Ti3HfSc2N6 in C2/m, #12 by r2SCAN => abs. cross section per particle volume (small sphere in water, 400–700 nm) 38 μm²/μm³, abs. cross section per particle volume (small sphere in water, 700–1350 nm) 4.9 μm²/μm³
MoPd4Pt3 in Pmmn by r2SCAN => abs. cross section per particle volume (small sphere in water, 400–700 nm) 8.3 μm²/μm³, abs. cross section per particle volume (small sphere in water, 700–1350 nm) 2.0 μm²/μm³
Cu7Zn in Fm-3m by r2SCAN => abs. cross section per particle volume (small sphere in water, 400–700 nm) 28 μm²/μm³, abs. cross section per particle volume (small sphere in water, 700–1350 nm) 0.86 μm²/μm³
MgHf2Au6 in C2/m by r2SCAN => abs. cross section per particle volume (small sphere in water, 400–700 nm) 13 μm²/μm³, abs. cross section per particle volume (small sphere in water, 700–1350 nm) 6.3 μm²/μm³